We ran DFT-HSE06 on a neutral Pt-on-Au antisite in Ca2PtAu (space group Amm2) (24-atom cell, from the pure elements) (remark: doubtful: it includes the strain energy of another functional's geometry) and found that its defect formation enthalpy ΔH_f is -0.41 eV.
When Na substituting for Cu (site 2 of 2) in Cu3SbSe4 (space group I-42m) (1 in 12) is calculated with DFT-r2SCAN, the density of states within about 0.4 eV of the Fermi energy is 0.329 states/eV per atom.